Computed values

We ran WC on a neutral missing calcium atom (v(Ca)) (13-fold site) in monoclinic AlCa6Zn (C2/m, no. 12) (calculated in a cell of 32 atoms) and found that its mean density of states in a window of roughly ±0.4 eV centred on E_F is 0.874 states/eV per atom.

We ran HSE06 hybrid DFT on monoclinic CoCu3NiRuW2 (C2/m, no. 12) and found that its mean density of states in a window of roughly ±0.4 eV centred on E_F is 0.385 states/eV per atom, its degree of spin polarisation around E_F is -0.55 % and its largest single-site spin moment (m_max) is 2.266 μ_B.

We ran DFT-LDA on orthorhombic ordered Sn0.25Si0.25Ge0.5C (I2_12_12_1, no. 24) (remark: doubtful: it includes the strain energy of another functional's geometry) and found that its formation energy is 0.38 eV per atom.

When the rhombohedral CGeSi3 (11-20) surface (R-3m, no. 166) (slab thickness = 3.6 Å) is calculated with DFT (PBEsol), the WF is 4.35 eV.

We ran r2SCAN meta-GGA on zinc substituting for palladium (Zn(Pd)) in CsCl-type InPd (substitution level 1/16) and found that its lattice parameter a is 3.273 angstrom, its average bond length at the dopant site (8 nearest neighbors) is 2.878 angstrom and its volume change per atom is 0.537 %.

When a neutral missing platinum atom (v(Pt)) in tetragonal PtRu (P4/mmm, no. 123) (in the platinum-rich limit, using a cell of 32 atoms) is calculated with r2SCAN meta-GGA, the formation enthalpy is 2.03 eV.

We ran r2SCAN+SOC on the (110) surface of BaIr8P4 (I4/m) (22.0 Å film) (remark: doubtful: it includes the strain energy of another functional's geometry) and found that its E_surf is 1.87 J/m².

We ran r2SCAN meta-GGA on monoclinic FO3SeY (P2_1/c, no. 14) and found that its formation energy is -2.59 eV per atom.